Computed values

wurtzite AlN with Mg on 8.33% of the cation sites and Si on 8.33% of the cation sites, (0001) film at -3% biaxial strain, one quasi-random Al40Mg4Si4N48 cell / DFT-PBEsol (remark: not checked against measurements) / c-axis longitudinal acoustic velocity with piezoelectric stiffening 11.30 km s⁻¹
InGaZnO4 (amorphous, low density, 5.53 g/cm³), O atom (bonded to 3 In and 1 Zn; to 3 In without the defect; 3.01 Å from the defect) at interstitial H (charge -1; as H on metal; nearest metals Zn at 1.7 Å, In at 1.9 Å, Ga at 3.1 Å, Ga at 3.4 Å and Zn at 3.4 Å) / DFT-r2SCAN (remark: not checked against measurements; a learned potential made the glass; usually not the lowest form at this charge; without the cell's charged background, about 0.2 eV higher per unit of positive charge; with the core hole its sign may differ) / initial-state ΔBE(O 1s) vs. the O mean in the defect-free film -0.09 eV / O 1s binding energy shift in the initial-state approximation, relative to the same atom without the defect -0.02 eV
Ge-substituted Cu(110) (one host atom replaced in the top layer) / RPBE on rescaled rev-vdW-DF2 geometries (remark: the same calculation in rev-vdW-DF2 missed its lab check on pure metals) / Ge-for-Cu substitution energy vs. solid germanium and copper -0.60 eV / segregation energy ΔE_seg referenced to a like site 3.7 Å beneath the surface (negative values favour this site) -0.66 eV
the gas-phase silylation AlF3 + SiH4 → Al(SiH3)F2 + HF / PW6B95-D3(BJ)//ωB97X-D3(BJ) (remark: not checked against measurements) / reaction enthalpy ΔH_r (298 K) 158.2 kJ mol⁻¹
gaseous ScCl2(OEt)⁻, doublet, anion of: dichloro(ethoxo)scandium / ωB97X-D3(BJ) / center–ligand internuclear distance R(Sc–Cl) 2.420 Å / scandium–oxygen distance 1.917 Å / angle Cl-Sc-Cl 122 deg / smallest ∠(Cl–Sc–O) 119 deg / maximum Cl-Sc-O angle 120 deg
4H-SiC (P63mc), Mn on C's site, on the 2a site with 4 Si neighbours at a mean 1.89 Å / DD-RSH-CAM (remark: a further charge may be stable; this method missed its lab check) / highest stable charge state 3 e
GaAs (F-43m), in tension along [110], other stresses relaxed / DFT-r2SCAN / ε_trans along [001] at ε_axial = +1% -0.4 % / ε_trans along [001] at ε_axial = +2.5% -1.1 % / ε_trans along [001] at ε_axial = +5% -2.2 % / ε_trans along [001] at ε_axial = +7.5% -3.3 % / ε_trans along [001] at ε_axial = +10% -4.5 % / ε_trans along [001] at ε_axial = +12.5% -5.7 %
bare WC(0001), ending in W, reaction Ru(EtCp)2 → C14H17Ru* + H* (by C-H scission; Ru(EtCp)2 = bis(ethylcyclopentadienyl)ruthenium) at a full inhibitor layer of aniline (bound by aniline → C6H6N* + ½ H2; 3.4 per nm²), 0.88 nm² cell / rev-vdW-DF2//r2SCAN+rVV10 (remark: not checked against measurements; other bonds change too) / energy change of reaction from isolated reactants to adsorbed products 0.13 eV
α-Al2O3 (R-3c, no. 167), In substituting for Al, charge -2, In relaxed off the site, no free-carrier scattering, 1e20 defects/cm³, averaged over directions / HSE06 (partly with r2SCAN force constants) + T-matrix and Boltzmann transport (remark: the same calculation in r2SCAN missed its lab check on dopants that give free carriers; the defect's scattering is probably a little low; may not be converged in the phonon mesh) / lattice thermal conductivity κ_L at 200 K 37.0 W/m·K / lattice thermal conductivity κ_L at 400 K 18.6 W/m·K / lattice thermal conductivity κ_L at 600 K 13.1 W/m·K
amorphous SiO2 with one OH group to six Si (modelled as Si36O75H6), one N2 molecule, at one cell's bottleneck, in a ring of 7 Si and 7 O atoms, centred 2.01 Å from the nearest atom of the undisturbed glass, closest contact N to O 2.50 Å, at the transition state / r2SCAN+rVV10 (remark: the glass is a bond-switching model) / Bader charge q_mol of the molecule -0.01 e / bond length of the molecule 1.111 Å / greatest distance moved by any atom of the glass 0.69 Å / host strain energy 0.53 eV
process e⁻ + MoO2(OH)2 → MoO2(OH)⁻ + OH (DEA, gas phase) / r2SCAN-D4//ωB97X-D3(BJ) (remark: not checked against measurements) / thermochemical threshold at 0 K 3.02 eV
tetragonal perovskite TiBaO3, P substituting for O, on the 1b site with 2 Ti neighbours at a mean 2.05 Å / r2SCAN with HSE06 band edges (remark: the perfect host is probably unstable at 0 K; such peaks were too low in GaN; this method missed its lab check on levels) / free-to-bound emission peak (radiative hole capture, initial q = -1) 1.47 eV
H2O on Mo(110) / detailed balance with unit sticking on optB88-vdW//rev-vdW-DF2 (remark: the same calculation in rev-vdW-DF2 missed its lab check on binding energies) / log10 of the thermal desorption rate constant k_des in s⁻¹ at 200 °C 8.3 / log10 of the thermal desorption rate constant k_des in s⁻¹ at 300 °C 9.4 / log10 of the thermal desorption rate constant k_des in s⁻¹ at 400 °C 10.1
O⁺ fragment ion production via e⁻ + GaOF → GaF + O⁺ + 2e⁻ in the gas phase / B2GP-PLYP-D3(BJ)//ωB97X-D3(BJ) (remark: not checked against measurements) / thermochemical threshold at 0 K 16.54 eV
M-phase (P21/c) ZrO2 (010) film with 6 layers of metal ions and vacuum on both sides, with 1 × (O replaced by 2 Cl) on each face per 27 Å² cell / r2SCAN+rVV10 (remark: not checked against measurements) / effective coordination number in cation layer 1 from the surface, averaged over both faces 6.0 / effective coordination number in cation layer 2 from the surface, averaged over both faces 6.7 / effective coordination number in cation layer 3 from the surface, averaged over both faces 6.7
rutile SnO2, C substituting for O, charge +2, C1 symmetry, local vibrational mode: the 2nd highest of 3, mainly a stretch of O-C / PBEsol at r2SCAN's lattice (remark: its lab check passed, but had no case like this) / harmonic vibrational frequency 1246 cm-1